Simulation summary

transition-state theory on HSE06-D3(BJ)//r2SCAN+rVV10 predicts that the reaction Mo(CO)6 → Mo(CO)5* + CO at a full inhibitor layer of bis(dimethylamino)dimethylsilane (bound by SiMe2(NMe2)2 + H* → SiC4H12N* + C2H7N; 1.8 per nm²) on amorphous Al$_2$O$_3$ surface with an OH density of 7.2 nm⁻² (1.11 nm² surface unit cell, gas-phase pressure of 10 Pa) (remark: not checked against measurements; one patch of a glass that a learned potential made; the slab has a lower form; with estimated vibrations) has an Arrhenius activation energy for reaction from the adsorbed state (250 °C) of 1.55 eV, a log10(k/s⁻¹) from the adsorbed state at 250 °C of -3.3, a base-10 logarithm of the reverse rate coefficient in s⁻¹ at 250 °C of 6.4 and a log10 of the reaction probability at 250 °C of -15.2.
transition-state theory on rev-vdW-DF2//r2SCAN+rVV10 gives the reaction O-H* + SiH2(NEt2)2 → O-SiH2(NEt2)* + HNEt2 (SiH2(NEt2)2 = bis(diethylamino)silane) on amorphous SiO2 with 4.1 OH per nm² (1.45 nm² cell, gas at 10 Pa) (remark: this method missed its lab check on sticking probabilities; one patch of a glass that a learned potential made; the reference surface relaxed to a lower form; the slab has a lower form) an Arrhenius activation energy for reaction from the adsorbed state (250 °C) of 0.36 eV, a log10(k/s⁻¹) from the adsorbed state at 250 °C of 8.0, a base-10 logarithm of the reverse rate coefficient in s⁻¹ at 250 °C of 5.9 and a log10 of the reaction probability at 250 °C of -1.7.
transition-state theory on r2SCAN+rVV10 gives the reaction N-H* + HfCp(NMe2)3 → N-Hf(C5H5)(NMe2)2* + HNMe2 (HfCp(NMe2)3 = (cyclopentadienyl)tris(dimethylamido)hafnium) at a full inhibitor layer of pivalic acid (bound by tBuCOOH + NH2* → C5H9O2* + NH3; 3.4 per nm²), less one molecule per cell, on amorphous Si$_3$N$_4$ with 4.3×10¹⁴ cm⁻² NH$_2$ and 4.3×10¹⁴ cm⁻² NH (1.16 nm² surface unit cell, gas-phase pressure of 10 Pa) (remark: not checked against measurements; from a constrained structure, not a true saddle; its edge-sharing tetrahedra may be unusually reactive; one patch of a glass that a learned potential made; the slab has a lower form; with estimated vibrations) an Arrhenius activation energy for reaction from the adsorbed state (250 °C) of 3.77 eV, a lg(A/s⁻¹) for the forward reaction of the adsorbed reactant, T = 250 °C of 11.0, a log10(k/s⁻¹) from the adsorbed state at 250 °C of -25.4 and a log10 of the reaction probability at 250 °C of -37.7.
transition-state theory on r2SCAN+rVV10 predicts that the reaction Ru(chd)(CO)3 → Ru(chd)(CO)2* + CO* (with further changes of bonds; Ru(chd)(CO)3 = tricarbonyl(1,3-cyclohexadiene)ruthenium) on clean TiSi$_2$(001) with the C54 structure (1.57 nm² surface unit cell, gas-phase pressure of 10 Pa) (remark: this method missed its lab check on sticking probabilities; includes a rearrangement of the surface; other bonds change too; the adsorbed molecule has a nearly broken bond; the slab has a lower form; with estimated vibrations) has an Arrhenius activation energy for reaction from the adsorbed state (250 °C) of 0.72 eV, a lg(A/s⁻¹) for the forward reaction of the adsorbed reactant, T = 250 °C of 13.1 and a log10(k/s⁻¹) from the adsorbed state at 250 °C of 6.2.
transition-state theory on rev-vdW-DF2//r2SCAN+rVV10 gives the reaction HfCp(NMe2)3 → C11H22HfN3* + H* (by C-H scission; HfCp(NMe2)3 = (cyclopentadienyl)tris(dimethylamido)hafnium) at a full inhibitor layer of benzenethiol (bound by PhSH → C6H5* + S* + ½ H2; 2.0 per nm²), less one molecule per cell, on bare (110) face of tungsten (1.48 nm² surface unit cell, gas-phase pressure of 10 Pa) (remark: not checked against measurements; with estimated vibrations) an Arrhenius activation energy for reaction from the adsorbed state (250 °C) of 0.64 eV, a log10(k/s⁻¹) from the adsorbed state at 250 °C of 6.9, a base-10 logarithm of the reverse rate coefficient in s⁻¹ at 250 °C of 5.1 and a log10 of the reaction probability at 250 °C of -2.5.
transition-state theory on rev-vdW-DF2//r2SCAN+rVV10 gives the reaction O-H* + Ru(tmm)(CO)3 → O-Ru(CO)3(tmm·H)* (Ru(tmm)(CO)3 = tricarbonyl(trimethylenemethane)ruthenium) at a full inhibitor layer of ethanol (bound by EtOH + OH* → C2H5O* + H2O; 4.1 per nm²), less one molecule per cell, on amorphous TiO$_2$ surface with an OH density of 4.1 nm⁻² (1.46 nm² surface unit cell, gas-phase pressure of 10 Pa) (remark: not checked against measurements; one patch of a glass that a learned potential made; with estimated vibrations) an Arrhenius activation energy for reaction from the adsorbed state (250 °C) of 1.33 eV, a log10(k/s⁻¹) from the adsorbed state at 250 °C of -0.2, a base-10 logarithm of the reverse rate coefficient in s⁻¹ at 250 °C of 3.3 and a log10 of the forward turnover frequency in s⁻¹ at 250 °C, neglecting the reverse reaction of -9.7.
transition-state theory on rev-vdW-DF2//r2SCAN+rVV10 gives the reaction RuO4 → RuO3* + O* at a full inhibitor layer of hexafluoroacetylacetone (enol) (bound by Hhfac → C5HO2F6* + ½ H2; 2.7 per nm²) on bare Cu(111) (1.48 nm² cell, gas at 10 Pa) (remark: not checked against measurements; an unconfirmed saddle; the inhibitors move aside, over an unknown barrier; with estimated vibrations) an Arrhenius activation energy for reaction from the adsorbed state (250 °C) of 1.08 eV, a log10(k/s⁻¹) from the adsorbed state at 250 °C of 2.8, a base-10 logarithm of the reverse rate coefficient in s⁻¹ at 250 °C of 10.9 and a log10 of the forward turnover frequency in s⁻¹ at 250 °C, neglecting the reverse reaction of 2.8.
transition-state theory on rev-vdW-DF2//r2SCAN+rVV10 gives the reaction SiMe3(NEt2) → C7H18NSi* + H* (by C-H scission; SiMe3(NEt2) = (diethylamino)trimethylsilane) on bare (110) face of molybdenum (1.12 nm² surface unit cell, gas-phase pressure of 10 Pa) (remark: this method missed its lab check on sticking probabilities) an Arrhenius activation energy for reaction from the adsorbed state (250 °C) of 0.26 eV, a log10(k/s⁻¹) from the adsorbed state at 250 °C of 10.2, a base-10 logarithm of the reverse rate coefficient in s⁻¹ at 250 °C of 4.2 and a log10 of the reaction probability at 250 °C of -0.2.
transition-state theory on optB88-vdW//r2SCAN+rVV10 predicts that the reaction Hf(OtBu)4 → C16H35HfO4* + H* (by C-H scission; Hf(OtBu)4 = tetrakis(tert-butoxo)hafnium) at a full inhibitor layer of ethanol (bound by EtOH → C2H5O* + ½ H2; 5.7 per nm²), less one molecule per cell, on bare (0001) face of ruthenium (1.57 nm² surface unit cell, gas-phase pressure of 10 Pa) (remark: not checked against measurements; an unconfirmed saddle; the inhibitors move aside, over an unknown barrier; with estimated vibrations) has an Arrhenius activation energy for reaction from the adsorbed state (250 °C) of 1.05 eV, a log10(k/s⁻¹) from the adsorbed state at 250 °C of 1.2, a base-10 logarithm of the reverse rate coefficient in s⁻¹ at 250 °C of 6.6 and a log10 of the reaction probability at 250 °C of -9.4.
transition-state theory on optB88-vdW//r2SCAN+rVV10 predicts that the reaction benzotriazole → C6H4N3* + H* (by N-H scission) on amorphous HfO$_2$ surface with an OH density of 6.7 nm⁻² (1.19 nm² surface unit cell, gas-phase pressure of 10 Pa) (remark: r2SCAN+rVV10 missed its lab check on sticking probabilities; one patch of a glass that a learned potential made) has an Arrhenius activation energy for reaction from the adsorbed state (250 °C) of 0.07 eV, a log10(k/s⁻¹) from the adsorbed state at 250 °C of 12.0 and a log10 of the forward turnover frequency in s⁻¹ at 250 °C, neglecting the reverse reaction of 4.3.
transition-state theory on ωB97M-V//r2SCAN+rVV10 predicts that the reaction O-H* + SiCl4 → O-SiCl3* + HCl on a-Si$_2$N$_2$O (NH$_2$: 1.7 nm⁻², OH: 3.4 nm⁻², NH: 3.4 nm⁻²) (1.18 nm² surface unit cell, gas-phase pressure of 10 Pa) (remark: r2SCAN+rVV10 missed its lab check on sticking probabilities; its edge-sharing tetrahedra may be unusually reactive; one patch of a glass that a learned potential made; the slab has a lower form; with estimated vibrations) has an Arrhenius activation energy for reaction from the adsorbed state (250 °C) of 0.48 eV, a log10(k/s⁻¹) from the adsorbed state at 250 °C of 6.5, a base-10 logarithm of the reverse rate coefficient in s⁻¹ at 250 °C of 5.5 and a log10 of the reaction probability at 250 °C of -5.5.
transition-state theory on optB88-vdW//r2SCAN+rVV10 predicts that the reaction [C2H5O]* + MoCl5 → Cl* + [C2H5O]MoCl4 at a full inhibitor layer of ethanol (bound by EtOH + OH* → C2H5O* + H2O; 5.6 per nm²), less one molecule per cell, on Cu$_2$O(100) with 5.6 bridging OH per 100 Å² (model for the native oxide on copper) (1.43 nm² surface unit cell, gas-phase pressure of 10 Pa) (remark: not checked against measurements; from a constrained structure, not a true saddle; with estimated vibrations) has an Arrhenius activation energy for reaction from the adsorbed state (400 °C) of 0.69 eV, a log10(k/s⁻¹) from the adsorbed state at 400 °C of 8.4 and a log10 of the reaction probability at 400 °C of 0.0.
transition-state theory on HSE06-D3(BJ)//r2SCAN+rVV10 predicts that the reaction O-H* + MoCl5 → O-MoCl4* + HCl at a full inhibitor layer of acetylacetone (enol) (bound by Hacac + OH* → C5H7O2* + H2O; 3.1 per nm²), less one molecule per cell, on amorphous Ta$_2$O$_5$ surface with an OH density of 4.7 nm⁻² (1.27 nm² surface unit cell, gas-phase pressure of 10 Pa) (remark: not checked against measurements; one patch of a glass that a learned potential made; the slab has a lower form; with estimated vibrations) has an Arrhenius activation energy for reaction from the adsorbed state (400 °C) of 0.65 eV, a log10(k/s⁻¹) from the adsorbed state at 400 °C of 8.3, a base-10 logarithm of the reverse rate coefficient in s⁻¹ at 400 °C of 5.1, a log10 of the first-order rate constant for desorption of the gaseous product in s⁻¹ at 400 °C of 13.0 and a log10 of the reaction probability at 400 °C of 0.0.
transition-state theory on rev-vdW-DF2//r2SCAN+rVV10 gives the reaction C5H4N* + H2O → pyridine + OH* at a full inhibitor layer of pyridine (bound by pyridine → C5H4N* + ½ H2; 4.5 per nm²) on TiN (100), bare (1.78 nm² surface unit cell, gas-phase pressure of 10 Pa) (remark: r2SCAN+rVV10 missed its lab check on layers' densities and losses) an Arrhenius activation energy for reaction from the adsorbed state (250 °C) of 0.14 eV, a log10(k/s⁻¹) from the adsorbed state at 250 °C of 11.4, a base-10 logarithm of the reverse rate coefficient in s⁻¹ at 250 °C of 3.8, an Arrhenius activation energy of the gaseous product's desorption step, 250 °C of 0.94 eV, a log10 of the first-order rate constant for desorption of the gaseous product in s⁻¹ at 250 °C of 8.7 and a log10 of the reaction probability at 250 °C of 0.0.
transition-state theory on HSE06-D3(BJ)//r2SCAN+rVV10 gives the reaction O-H* + Ru(tmm)(CO)3 → O-Ru(CO)3(tmm·H)* (Ru(tmm)(CO)3 = tricarbonyl(trimethylenemethane)ruthenium) on hydroxylated monoclinic ZrO2(-111), with 4.5 bridging OH per nm² (1.33 nm² cell, gas at 10 Pa) (remark: r2SCAN+rVV10 missed its lab check on sticking probabilities; a lower path may exist; with estimated vibrations) an Arrhenius activation energy for reaction from the adsorbed state (250 °C) of 1.03 eV, a log10(k/s⁻¹) from the adsorbed state at 250 °C of 3.2, a base-10 logarithm of the reverse rate coefficient in s⁻¹ at 250 °C of 5.2 and a log10 of the forward turnover frequency in s⁻¹ at 250 °C, neglecting the reverse reaction of -2.6.
transition-state theory on r2SCAN+rVV10 predicts that the reaction O-H* + Hf(NEtMe)4 → O-Hf(NEtMe)3* + HNEtMe (Hf(NEtMe)4 = tetrakis(ethylmethylamido)hafnium) on wurtzite CoO(0001) with 5.7 bridging OH per nm² (a model of native cobalt oxide) (1.40 nm² surface unit cell, gas-phase pressure of 10 Pa) (remark: this method missed its lab check on sticking probabilities; includes a rearrangement of the surface) has an Arrhenius activation energy for reaction from the adsorbed state (250 °C) of 0.15 eV, a lg(A/s⁻¹) for the forward reaction of the adsorbed reactant, T = 250 °C of 13.6 and a log10(k/s⁻¹) from the adsorbed state at 250 °C of 12.1.